Simulation summary

- InGaZnO4 in the amorphous phase, O atom (neighbours Zn at 1.97 Å (which has 5 O), Zn at 2.00 Å (4 O), In at 2.12 Å (5 O), Ga at 2.18 Å (5 O); 3.47 Å from the defect) at an O vacancy (charge +1; the missing O was bonded to 2 In, 1 Ga and 1 Zn; nearest metals Zn at 2.2 Å, In at 2.3 Å, In at 2.3 Å, Ga at 2.5 Å and Zn at 3.3 Å): LAK on r2SCAN geometries (remark: a learned potential made the glass; the structure isn't a minimum in HSE06; it may ionize in a larger cell; this form is never the stable one in HSE06) s-channel spin population in the atom's projector augmented-wave sphere 0.007 electrons, p contribution to the atom's net spin in its projector augmented-wave (PAW) sphere 0.055 electrons
- hydroxylated m-ZrO2(-111) with 4.5 bridging OH/nm², tricarbonyl(trimethylenemethane)ruthenium adsorbed on a full inhibitor layer of trimethoxy(propyl)silane (bound by Si(nPr)(OMe)3 + H* → SiC5H13O2* + CH4O; 2.3 per nm²), 1.33 nm² cell: transition-state theory on ωB97M-V//r2SCAN+rVV10 (remark: not checked against measurements; with estimated vibrations) 150 °C rate constant for desorption as the intact molecule, as log10(k/s⁻¹) 12.3
- beta-silicon nitride, Al in an interstitial position (Al_i): G0W0 from r2SCAN + r2SCAN relaxation energies (remark: a lower state may be missing; an unsure finite-size correction; a charge may not be stable; the host's gap may be too narrow; not converged with the cell's size; not checked against measurements) charge-state transition level (3+/2+) referenced to the VBM 1.81 eV
- the gas-phase dissociative ionization e⁻ + GaH2(OMe) → GaH(OMe) + H⁺ + 2 e⁻: PBE0-D3(BJ)//ωB97X-D3(BJ) (remark: not checked against measurements) thermodynamic threshold energy at 0 K 16.85 eV
- clean (110) surface of GaP, reaction SiH4(g) → SiH3* + H* (dissociative adsorption; SiH3 goes to the P atom and H to the Ga atom) at two bonded surface atoms (bare Ga and bare P), 1.25 nm² cell: transition-state theory on rev-vdW-DF2//r2SCAN+rVV10 (remark: r2SCAN+rVV10 missed its lab check on barriers) common logarithm of the reaction rate in s⁻¹ per open site under 1 Torr of reactant gas at 400 °C -3.9, common logarithm of the reaction rate in s⁻¹ per open site under 1 Torr of reactant gas at 550 °C -2.8, common logarithm of the reaction rate in s⁻¹ per open site under 1 Torr of reactant gas at 700 °C -1.9, base-10 logarithm of the forward reaction rate constant (s⁻¹) from the adsorbed complex at 400 °C 3.0, base-10 logarithm of the forward reaction rate constant (s⁻¹) from the adsorbed complex at 550 °C 4.5, base-10 logarithm of the forward reaction rate constant (s⁻¹) from the adsorbed complex at 700 °C 5.5
- SnFI⁺ formation from gas-phase SnFI2 (e⁻ + SnFI2 → SnFI⁺ + I + 2e⁻): PBE0-D3(BJ)//ωB97X-D3(BJ) (remark: not checked against measurements) thermodynamic threshold energy at 0 K 10.15 eV
- hydroxylated (-111) surface of monoclinic HfO2 with terminal and bridging OH coverages of 2.3 and 2.3 nm⁻², respectively, reaction Hf(NMe2)4 → Hf(NMe2)3* + NMe2* (with further changes of bonds; Hf(NMe2)4 = tetrakis(dimethylamido)hafnium), 1.31 nm² cell: r2SCAN+rVV10 dTS(Hf–O) of the bond formed in the reaction 2.10 Å, dTS(N–Hf) of the bond formed in the reaction 2.22 Å, dTS(Hf–N) of the bond cleaved in the reaction 3.09 Å, lower limit on the imaginary-mode wavenumber at the TS 57 cm-1
- disordered RuO2 layer on Ru(0001), with 3.8 OH per nm² (a model of ruthenium's native oxide), reaction Hacac → acac* + H* (by O-H scission; Hacac = acetylacetone (enol)), 1.57 nm² cell, gas at 10 Pa: transition-state theory on rev-vdW-DF2//r2SCAN+rVV10 (remark: this method missed its lab check on sticking probabilities; a lower path may exist; its electronic state is in doubt; one patch of a glass that a learned potential made) log10 of the forward rate constant from the adsorbed state (s⁻¹) at 250 °C 9.5
- isolated neutral Cd–Ta diatomic system, lowest electronic state found, spin-unrestricted: scalar-relativistic r2SCAN spin-squared expectation value ⟨S²⟩ at 2.6 Å 8.77, spin-squared expectation value ⟨S²⟩ at 2.8 Å 8.77
- isolated slab with 6 metal-atom layers built from bulk P42/nmc HfO2 in the (101) orientation, indexed on a 3.6 × 3.6 × 5.2 Å cell, bare, doped with 2 Dy for Hf and 1 O vacancy per 45 Å² cell, dopants in the middle layers: LDA on r2SCAN+rVV10 geometries (remark: not checked against measurements; the doped film is only metastable) solution energy (taking up bixbyite Dy2O3 and giving off monoclinic HfO2) -0.243 eV per Dy, absolute change in vacuum-level offset upon doping 0.36 eV
- SiBr2I2(a) → SiBr2I(a) + I(a) on the Si-terminated (10-12) face of NbSi2: harmonic transition-state theory on r2SCAN+rVV10//rev-vdW-DF2 (remark: the same calculation in rev-vdW-DF2 missed its lab check on barriers) log10(kf/s⁻¹) at 200 °C 11.6, log10(kf/s⁻¹) at 300 °C 11.8, log10(kf/s⁻¹) at 400 °C 11.9, log10 of the reverse rate constant in s⁻¹ at 300 °C, per site at unit coverages -3.2, base-10 logarithm of the reactive sticking coefficient at 300 °C -0.1
- an isolated pair of neutral H and Ar atoms, lowest electronic state found, relative to the separate atoms: scalar-relativistic LDA (remark: not checked against measurements) pair interaction energy at an interatomic distance of 1.2 Å 3.108 eV, pair interaction energy at an interatomic distance of 1.3 Å 2.257 eV, pair interaction energy at an interatomic distance of 1.4 Å 1.639 eV, pair interaction energy at an interatomic distance of 1.5 Å 1.183 eV, pair interaction energy at an interatomic distance of 1.6 Å 0.844 eV, pair interaction energy at an interatomic distance of 1.8 Å 0.408 eV